BaSrCu2Si2 [P-3m1] | PBEsol | E_f: -0.31 eV atom⁻¹
Au7Ag3 [C2/m] | vdW-DF (remark: doubtful: it includes the strain energy of another functional's geometry) | E_f: 0.02 eV atom⁻¹
Cu3SbTeSe3 [Cm] | PET-OMAD-S (machine-learned potential) | E_f: -0.11 eV atom⁻¹
Pt3RhAl4 [Im-3m] | PBEsol | E_f: -0.97 eV atom⁻¹
IrCo [Pnma] | HSE06 (remark: doubtful: it includes the strain energy of another functional's geometry) | E_f: 0.03 eV atom⁻¹
CaYSeS [R3m] | LDA (remark: doubtful: it includes the strain energy of another functional's geometry) | E_f: -2.14 eV atom⁻¹
Pt3Pd2Cu [P-3m1] | HSE06 (remark: doubtful: it includes the strain energy of another functional's geometry) | E_f: -0.11 eV atom⁻¹
Ti3Pt2PdZn2Al [Amm2] | r2SCAN+SOC (remark: doubtful: it includes the strain energy of another functional's geometry) | E_f: -0.76 eV atom⁻¹
Sr2Ti2AsSbOF2 [I4mm] | r2SCAN | E_f: -2.56 eV atom⁻¹
Ba2SrAg [Pnma] | vdW-DF-cx (remark: doubtful: it includes the strain energy of another functional's geometry) | E_f: -0.09 eV atom⁻¹
Nb3V4Sn2 [P-3m1] | r2SCAN+SOC (remark: doubtful: it includes the strain energy of another functional's geometry) | E_f: -0.08 eV atom⁻¹
Ti4Fe2Ir4Pd2ZnGa3 [Fmm2] | HSE06 (remark: doubtful: it includes the strain energy of another functional's geometry) | E_f: -0.73 eV atom⁻¹
Ca2IrZn6 [P-3m1] | optPBE-vdW (remark: doubtful: it includes the strain energy of another functional's geometry) | E_f: -0.35 eV atom⁻¹
Cr2Al3 [P4_132] | HSE06 (remark: doubtful: it includes the strain energy of another functional's geometry) | E_f: 0.30 eV atom⁻¹ [experimental value: Cr0.4Al0.6 (alloy): formation enthalpy = -3.6 kcal/mol, or -0.156 eV/atom]
CoAl [P2_13] | PBEsol | E_f: -0.44 eV atom⁻¹ [experimental value: CoAl (Pm-3m): formation enthalpy = -26.4 kcal/mol (298 K)]
Ta3W5 [P4/mmm] | r2SCAN | E_f: -0.11 eV atom⁻¹